crystal & space group & system & method & remark & result & observed \\
\hline
gallium aluminum phosphide (Ga3AlP4) & Amm2 & biaxial ε_∥ = -0.75%, (001) plane & PET-OMat-S (machine-learned potential) & - & energy relative to the unstrained structure 0.964 meV atom⁻¹; mean in-plane normal stress in the tension-positive convention -0.994 GPa & - \\
molybdenum selenide (MoSe2) & - & free-standing 2D crystal, isotropic in-plane strain of -1% & DFT (r2SCAN) & - & theoretical lowest direct bandgap 1.633 eV & - \\
palladium nickel silicide (PdNiSi2) & Pmn21 & biaxial ε_∥ = -1%, (010) plane & DFT (LDA) & - & density of states at the Fermi level 0.299 states/eV per atom; energy relative to the unstrained structure 2.520 meV atom⁻¹; mean in-plane normal stress in the tension-positive convention -2.883 GPa & - \\
cadmium zinc telluride (CdZnTe2) & P-4m2 & - & DFT (PBEsol) & - & theoretical lowest direct bandgap 0.827 eV & - \\
Sb2I2F11 & C2 & - & DFT (LDA) & - & density of states within about 0.4 eV of the Fermi energy 0.154 states/eV per atom & - \\
niobium rhodium germanide (NbRh6Ge6) & P6/mmm & - & RPBE & doubtful: it includes the strain energy of another functional's geometry & formation energy from the elements -0.33 eV atom⁻¹ & - \\
WMo & Cmmm & -2% biaxial strain in the (100) plane & DFT (PBEsol) & - & theoretical band gap 0.00 eV & - \\
Zr2GeSiO8 & I-4 & - & HSE06@PBE & - & theoretical band gap 6.03 eV & - \\
hcp Pb & P63/mmc & - & DFT (PBE) & - & density of states within about 0.2 eV of the Fermi energy 0.552 states/eV per atom; average electron speed at the Fermi level 11.70 10⁵ m/s & - \\
β-GeTe & - & - & DFT (r2SCAN) & - & formation energy from the elements 0.00 eV atom⁻¹ & GeTe (R3m): formation enthalpy = -7.8 kcal/mol (298 K) \\
strontium hafnium zirconium oxide (Sr2HfZrO6) & Pmm2 & - & DFT (PBEsol) & - & CBM effective mass 0.57 m₀ & - \\
gold copper vanadium selenide (AuCuV2Se4) & P-6m2 & - & DFT (PBEsol) & - & density of states within about 0.2 eV of the Fermi energy 0.512 states/eV per atom & - \\